First-principles data

Q: What does HSE06 hybrid DFT give for a Si dangling bond (backed by three Si) near the interface of HfSiO4 on Si(001) (0.5 Å into the Si from interface 2, the lower (001) face of Si against HfSiO4, total charge 0, reaction: Si-H + HF → Si-F + H2) (remark: one path at one site in one model; not checked against measurements)?
A: The Ea (forward) is 1.52 eV, the reverse barrier is 1.93 eV and the ΔE_rxn is -0.41 eV.

Q: What does r2SCAN meta-GGA give for an O atom (bonded to 1 Ga and 3 Zn at 1.88 to 2.05 Å) in a-Ga-Zn-O (cation ratio Ga:Zn = 1:2) (quenched sample no. 4, free of defects) (remark: such values missed their lab check; a learned potential made the glass)?
A: The oxygen-17 quadrupolar coupling C_Q is 1.78 MHz and the quadrupolar asymmetry is 0.09.

Task: estimate the r2SCAN meta-GGA result for interstitial O near the interface of amorphous Al2O3 on bixbyite In2O3(001) (7.5 Å into the bixbyite In2O3 from interface 1, bonded to 1 In + 2 O at charge +2, bonded to 4 In at charge -2) (remark: one site in one model; the defect moves or rebonds away from this site; its depth differs with its charge; the same calculation in HSE06 missed its lab check).
Answer: 0/-2 transition level above the VBM of bixbyite In2O3 1.59 eV

Q: What does r²SCAN + T-matrix give for Si on O's site in α-Al2O3 (R-3c) (charge +4, Si relaxed off the site, like an interstitial beside a vacancy) (remark: not checked against measurements; the defect's scattering is probably a little low; a charged defect's resonance can depend on the cell's size)?
A: The f_res,min from the phonon scattering phase shifts, sharp or broad resonance is 3.9 THz.

Task: estimate the DFT (PBEsol) result for Mg at the Σ19 (116)[1-10] symmetric tilt grain boundary in bcc Mo (0.61 nm² per solute atom) (remark: only its sign in r2SCAN was checked against measurements).
Answer: Rice-Wang embrittlement energy per solute atom, signed negative for embrittlers and positive for cohesion enhancers, solute not redistributed after cleavage -0.67 eV

Q: What does r²SCAN+rVV10 give for Y-substituted SrZrO3 perovskite (2 Y replacing Zr, 1 O vacancy, 8-f.u. cell) (cell relaxed to zero stress, most favorable configuration found, in space group Pm) (remark: not checked against measurements)?
A: The oxygen character of the valence-band-edge states is 0.89, the yttrium character of the valence-band-edge states is 0.07, the normalized projection of the CBM onto Y atoms is 0.49, the normalized projection of the CBM onto Sr atoms is 0.26 and the normalized projection of the CBM onto O atoms is 0.24.

Task: estimate the HSE06 hybrid DFT result for a N–Y defect pair (N_O–Y_Zr) in ordered Hf0.5Zr0.5O2 (Pc, monoclinic) (ordered phase of the alloy, minimum-energy defect configuration at each q) (remark: not checked against measurements).
Answer: defect relaxation volume in charge state +2 at EF = E_VBM 11.9 Å3, ΔV_rel (q = +2, EF = EC) 15.4 Å3, dΔE_f/dε for (001) in-plane biaxial strain (positive in tension), q = +2, εF = 0 at the VBM -247 meV/% and first derivative of the defect formation energy with respect to tensile strain, [100] uniaxial stress, q = +2, Fermi level pinned at the top of the valence band -51 meV/%

Task: estimate the ωB97M-V/SMD//B3LYP-D4 result for the aqueous oxidation of the Si-C bond of Si(OH)F2-CH2SiH3 (a cluster model of SiC or SiCO) by H2SO5 (3 further explicit waters, etchant at 1 mol/L, its parts already together, multistep oxidation) (remark: this method missed its lab check).
Answer: ΔE_elec of the reactant complex vs. separated reactants -38.2 kJ mol⁻¹, relative electronic energy of TS1 (Si–O formation and H transfer, separated reactants set to zero) 7.3 kJ mol⁻¹, ΔEel(separated reactants → intermediate adduct) 5.4 kJ mol⁻¹ and Eel(product complex) − Eel(separated reactants) -363.5 kJ mol⁻¹

Task: estimate the HSE06 hybrid DFT result for an Au–Se defect pair (Au_Si–Se_Si) in diamond cubic Si (Fd-3m, cubic) (charge 0, spin 1/2, about Cs symmetry, nucleus: Au with 3 Si at 2.35 to 2.37 Å and 1 Se at 2.76 Å, part of the defect and with the most spin) (remark: sensitive to the k-mesh).
Answer: Voronoi spin population of the atom 0.202 electrons, atomic s spin population ρs (PAW sphere) -0.004 electrons, Np↑ − Np↓ in the atom's PAW sphere 0.088 electrons and d-orbital spin population in the atom's PAW sphere 0.048 electrons

Q: What does r2SCAN meta-GGA give for a P–vacancy defect pair (P_Se–Va_Se) in 2H-Se2W (P6_3/mmc, hexagonal) (2H polytype, at the measured lattice, charge -1, C1 symmetry, atom: the defect's P, with 3 W as neighbours)?
A: The highest local vibrational mode (LVM) frequency with only this atom allowed to move is 360 1/cm, the middle principal Einstein frequency of the atom with the rest of the lattice held fixed is 337 1/cm and the lowest vibrational wavenumber from the single-atom partial Hessian (all other atoms frozen) is 302 1/cm.

Task: estimate the r²SCAN ΔSCF on r²SCAN+rVV10 geometries result for a C atom (bonded to O and 2 C; one of 2 alike) of intact adsorbed acetylacetone (enol) on a-HfO2 functionalized with OH at 6.7 groups/nm² (coverage 0.84 × 10¹⁴ cm⁻²) (remark: not checked against measurements; one small patch, and a learned potential made the glass).
Answer: initial-state part of the C 1s shift (relative to C bonded to O and 2 C in gaseous Hacac, C-O 1.25 Å, C-C 1.43 to 1.50 Å) 0.78 eV

Task: estimate the HSE06 (partly with r²SCAN force constants) + T-matrix and Boltzmann transport result for interstitial Al in rutile GeO2 (P42/mnm) (charge +3, no free-carrier scattering, 1e20 defects/cm³) (remark: the same calculation in r2SCAN missed its lab check on dopants that give free carriers; the defect's scattering is probably a little low).
Answer: avg. phonon-defect relaxation rate 1/τ_def (f = 1.5 THz) 4.4 ns⁻¹, avg. phonon-defect relaxation rate 1/τ_def (f = 2 THz) 16 ns⁻¹, avg. phonon-defect relaxation rate 1/τ_def (f = 3 THz) 100 ns⁻¹, avg. phonon-defect relaxation rate 1/τ_def (f = 4 THz) 280 ns⁻¹, avg. phonon-defect relaxation rate 1/τ_def (f = 6 THz) 160 ns⁻¹ and avg. phonon-defect relaxation rate 1/τ_def (f = 8 THz) 160 ns⁻¹